First-principles data

At the PBEsol level, MgHfIrTl in F4̄3m, no. 216 shows a lowest ω_opt(Γ) (< 0 if imaginary) of 118.1 cm-1 and a signed birefringence (nε − nω) of 0.000.
At the PET-OMAD-S+D3(BJ) (machine-learned potential) level, InGaAlN₃ in Cm, no. 8 shows a lowest ω_opt(Γ) (< 0 if imaginary) of 128.6 cm-1, a direction-averaged lattice contribution to the thermal conductivity at 300 K of 67.69 W/m·K and a κl,avg (300 K, no isotope scattering) of 69.05 W/m·K.
At the WC level, In₃GaSb₄ in Pmm2, no. 25 shows a lowest ω_opt(Γ) (< 0 if imaginary) of 34.92 cm-1.
According to PET-OMat-S (machine-learned potential), GaIn3P3Sb in Cm has a lowest ω_opt(Γ) (< 0 if imaginary) of 34.99 cm-1.
At the BEEF-vdW level, Cd₃ZnS₃Te in P3m1, no. 156 (-1.5% biaxial strain in the (0001) plane) shows a lowest ω_opt(Γ) (< 0 if imaginary) of 24.33 cm-1.
At the r2SCAN level, LaRu₂Si₂N in I4/mmm, no. 139 (-3% uniaxial strain along [110]) shows a lowest ω_opt(Γ) (< 0 if imaginary) of 79.29 cm-1.
According to PBEsol, RbNbS₃ in Amm2, no. 38 has a lowest ω_opt(Γ) (< 0 if imaginary) of 78.58 cm-1.
According to r2SCAN, Sc4Al3GaO12 in P-1 has a lowest ω_opt(Γ) (< 0 if imaginary) of 136.1 cm-1, a direction-averaged optical dielectric constant of 4.196 and a directionally averaged long-wavelength refractive index of 2.049.
According to PET-OMat-S (machine-learned potential), Sc₃Pd₂Mg in P4/mmm, no. 123 has a lowest ω_opt(Γ) (< 0 if imaginary) of 76.49 cm-1.
According to r2SCAN, ZrSn₂Ga in I4/mmm, no. 139 has a lowest ω_opt(Γ) (< 0 if imaginary) of 72.98 cm-1.
At the PET-OMat-S (machine-learned potential) level, NbW₂Ir₃ in P4/mmm, no. 123 shows a lowest ω_opt(Γ) (< 0 if imaginary) of 72.34 cm-1.
According to r2SCAN, SrAl₂Te₄ in P4/nbm, no. 125 has a lowest ω_opt(Γ) (< 0 if imaginary) of 42.91 cm-1, a direction-averaged optical dielectric constant of 6.356 and a directionally averaged long-wavelength refractive index of 2.521.